First-principles data

* 4H-SiC [P63mc], interstitial Ni, 4H polytype, charge +1, spin 1/2, about Cs symmetry, nucleus: Si with 4 C at 1.85 to 1.89 Å, 3.79 Å from the atom with the most spin, mean of 2 alike: HSE Voronoi spin population of the atom 0.009 electrons, site-projected net spin of s character (PAW sphere) 0.002 electrons, l = 1 component of the spin population in the atom's PAW sphere 0.006 electrons, integrated d spin density inside the atomic PAW sphere 0.002 electrons
* diamond cubic Si [No. 227], C_i–Pt_Si, charge -1, spin 1/2, about Cs symmetry, nucleus: Si with 4 Si at 2.33 to 2.37 Å, 3.29 Å from the atom with the most spin, mean of 2 alike: HSE Voronoi spin population of the atom 0.040 electrons, site-projected net spin of s character (PAW sphere) 0.006 electrons, l = 1 component of the spin population in the atom's PAW sphere 0.016 electrons, integrated d spin density inside the atomic PAW sphere 0.001 electrons
* α-quartz O2Si [No. 154], H_i–Sn_Si, charge 0, spin 1/2, about C1 symmetry, nucleus: Sn with 3 O at 1.94 to 2.01 Å, part of the defect and with the most spin: r2SCAN on HSE06 geometries Voronoi spin population of the atom 0.481 electrons
* monoclinic HfO2 [P21/c], interstitial B, charge -2, spin 1/2, about C1 symmetry, nucleus: Hf with 7 O at 2.05 to 2.24 Å, 4.72 Å from the atom with the most spin: PBEsol on HSE06 geometries (remark: this charge is never the stable one) Voronoi spin population of the atom 0.010 electrons
* beta-N4Si3, V_N–Si_N, charge -3, spin 1/2, on the N site with 3 Si at a mean 1.74 Å and the N site with 3 Si at a mean 1.74 Å, about C1 symmetry, nucleus: Si with 4 N at 1.71 to 1.75 Å, 3.23 Å from the atom with the most spin: r2SCAN on HSE06 geometries Voronoi spin population of the atom 0.018 electrons
* GaInO4Zn [No. 10], Fe_Ga defect, Ga and Zn ordered in rows, charge +1, spin 2, about Cs symmetry, nucleus: Fe with 5 O at 1.81 to 1.98 Å, part of the defect and with the most spin: PBEsol on HSE06 geometries Voronoi spin population of the atom 3.141 electrons